Calculated properties

a Si dangling bond (backed by three O) with Al in place of the Si near the interface of SiO2 on Si0.75Ge0.25(110) strained to Si, 4.3 Å into the amorphous SiO2 from interface 2 / HISS (remark: one site in one model; a hybrid's energy for a metal is a doubtful reference; not checked against measurements) / passivation reaction energy (negative if exothermic) exchanging atoms with fcc Al and Si (Fermi level at mid-gap of Si0.75Ge0.25) -1.62 eV